Simulation summary

Q: What does r2SCAN give for HfSiC2 (Pmc21)?
A: The volume is 12.7 Å3/atom.

Q: What does PBEsol give for Mo<sub>3</sub>HfC<sub>2</sub>N<sub>2</sub> (#164) (on the lattice of NbMo3C2N2)?
A: The phonon-limited in-plane resistivity ρ<sub>ab</sub> at 300 K is 40.65 micro-ohm cm, the phonon-induced electrical resistivity in the c direction at 300 K is 111.1 micro-ohm cm, the electron-phonon coupling constant λ is 0.600 and the conduction-electron mean free path at 300 K is 6.251 nm.

Q: What does r2SCAN give for ordered AgTe<sub>0.25</sub>S<sub>1.75</sub> (#1) (+1.2% biaxial strain in the (001) plane)?
A: The E<sub>strain</sub> is 1.255 meV per atom and the mean in-plane normal stress in the tension-positive convention is 0.744 GPa.

Q: What does AK13 give for AuRbCsP (#11)?
A: The average ε<sub>∞</sub> is 4.904 and the long-wavelength index of refraction (isotropic average) is 2.214.

Q: What does PBEsol give for ordered Ba<sub>0.5</sub>Sr<sub>0.5</sub>ZrO<sub>3</sub> (#121)?
A: The highest phonon frequency at q = 0 for the cell used in the calculation is 785.8 cm⁻¹.

Q: What does HSE06 give for ordered Sc<sub>0.2</sub>Ga<sub>0.4</sub>Al<sub>0.4</sub>N (#160) (-0.5% biaxial strain in the (0001) plane)?
A: The ε<sub>zz</sub> (z normal to the (0001) plane) is 0.226 %.

Q: What does HSE06 give for ordered Cs<sub>0.5</sub>K<sub>0.5</sub>InO (#8) (+2.4% shear strain between [001] and [010]) (remark: without LO-TO splitting)?
A: The highest optical phonon frequency at Γ is 397 cm⁻¹.

Task: estimate the PBEsol result for Ir2Cu5 (C2/m).
Answer: elastic Debye temperature θ<sub>D</sub> 320.4 K